Computed values

SCAN+rVV10 run on Pt₂GeSi (space group Fm3̄m, cubic), at the lattice parameters of Ru₂GeSi finished: density of states N(E) averaged over approximately EF ± 0.2 eV = 0.267 states/eV per atom, mean Fermi speed = 11.06 10⁵ m/s
LDA run on InGa₂BSb₄ (space group R3m, rhombohedral) finished: volume per atom = 26.6 Å3/atom
r2SCAN run on SrCa₂Ga₃ (space group P4/mmm, tetragonal) (remark: doubtful) finished: density of states N(E) averaged over approximately EF ± 0.2 eV = 0.524 states/eV per atom
PBEsol run on Ga3Al3B2Sb8 (space group R3m) finished: lowest zone-centre optic mode frequency (negative when imaginary) = 24.25 cm⁻¹
r²SCAN+rVV10 run on TiPdGe (space group P6̄2m, hexagonal) finished: E_form = -0.73 eV per atom
HSE06 run on Hf₂VMo₂ (space group R3̄m, rhombohedral), ε_[112̄0] = +1.2%, uniaxial finished: calculated E_gap = 0.00 eV
SevenNet-l3i5+D3(BJ) (machine-learned potential) run on GeSbSe₃ (space group R3̄, rhombohedral) finished: volume per atom = 25.9 Å3/atom
MACE-MPA-0 (machine-learned potential) run on Ca₂AlGaTa₂O₁₀ (space group C2, monoclinic) finished: volume per atom = 13.3 Å3/atom